DFT results

crystal	space group	system	theory	remark	result
TaGaF$_{3}$	#221	-	GGA-PBEsol	doubtful: a missing or small moment may come from starting with too little spin, or none	DOS within ~0.4 eV of E$_{F}$ 1.006 states/eV per atom
CoPt2Ni3Si6	P4mm	-0.5% uniaxial strain along [110]	GGA-PBEsol	-	DOS within ~0.4 eV of E$_{F}$ 0.297 states/eV per atom; elastic strain energy 0.291 meV/atom; uniaxial normal stress (compression negative) -1.491 GPa
MnNi$_{4}$Au	#2	-	HSE03	not the ground state	DOS within ~0.4 eV of E$_{F}$ 0.322 states/eV per atom; spin polarization near the Fermi level -25.73 %; max. atomic spin moment m$_{s}$ 4.208 Bohr magnetons
YNiS$_{3}$	#62	(001) biaxial strain, ε = -3%	r²SCAN	-	DOS within ~0.4 eV of E$_{F}$ 0.426 states/eV per atom
Ni$_{3}$GeSi$_{2}$	#25	-	DFT-LDA	-	DOS within ~0.4 eV of E$_{F}$ 0.302 states/eV per atom
La2NiSb	Pnma	-2% uniaxial strain along [001]	HSEsol	-	DOS within ~0.4 eV of E$_{F}$ 0.579 states/eV per atom; elastic strain energy 1.819 meV/atom; uniaxial normal stress (compression negative) -1.131 GPa
ordered CGe$_{0.25}$Si$_{1.75}$	#156	-	DFT-LDA	-	DOS within ~0.4 eV of E$_{F}$ 0.189 states/eV per atom
TiMo3Se2Te6	P3m1	on the lattice of ZrMo3Se2Te6	HSE	-	DOS within ~0.4 eV of E$_{F}$ 0.116 states/eV per atom
MgCrIn$_{4}$Se$_{8}$	#160	-	r²SCAN	-	DOS within ~0.4 eV of E$_{F}$ 0.187 states/eV per atom; spin polarization near the Fermi level 51.92 %; max. atomic spin moment m$_{s}$ 3.522 Bohr magnetons
MnPd$_{11}$	#71	(001) biaxial strain, ε = -1.6%	r²SCAN	not the ground state	DOS within ~0.4 eV of E$_{F}$ 1.148 states/eV per atom; spin polarization near the Fermi level -16.10 %; max. atomic spin moment m$_{s}$ 4.193 Bohr magnetons
Sn$_{2}$CdS$_{3}$	#139	atomic ordering with I4mm symmetry	rVV10	-	DOS within ~0.4 eV of E$_{F}$ 0.082 states/eV per atom
pyrite-type LiO$_{2}$	-	-	WC	-	DOS within ~0.4 eV of E$_{F}$ 1.214 states/eV per atom